Computed values

[TM] Sc5GeSeS4 in C2/m, +3.6% biaxial strain in the (010) plane: N(E) within ~0.4 eV of EF = 0.250 states/eV per atom
[vdW-DF2] W3Hf2Ta3C8 in P2/m: N(E) within ~0.4 eV of EF = 0.314 states/eV per atom
[r²SCAN+rVV10] Ta2MoSe4Te2 in P3m1: unit-cell edge length a = 3.474 Å, length of lattice vector c = 20.71 Å, density = 7.891 g/cm^3, mean distance to the closest neighbouring atom = 2.636 Å, distance from tellurium to the closest atom in its first coordination shell = 2.709 Å, longest Te bond length in the first coordination shell = 2.711 Å
[r²SCAN+D3(BJ)] Nb3Te2 in No. 139: unit-cell edge length a = 3.490 Å, length of lattice vector c = 18.22 Å, density = 7.990 g/cm^3, mean distance to the closest neighbouring atom = 2.878 Å, distance from niobium to the closest atom in its first coordination shell = 2.874 Å, longest Nb bond length in the first coordination shell = 3.018 Å